SrZn2F6 (C2/m), (20-1) surface, ending in F over Zn by r²SCAN -> isotropic surface stress f (tensile positive) 0.4 N/m
MoPt₂(110) surface (Immm), terminated by MoPt₂ over MoPt₂ by r²SCAN -> isotropic surface stress f (tensile positive) 3.6 N/m
Ge₄SeS₃(11̄2) surface (P1̄), terminated by SeS over 2 S by r2SCAN+rVV10 -> isotropic surface stress f (tensile positive) 0.2 N/m
VPt₈(301) surface (I4/mmm), terminated by VPt₈ over VPt₈ by r²SCAN -> isotropic surface stress f (tensile positive) 4.8 N/m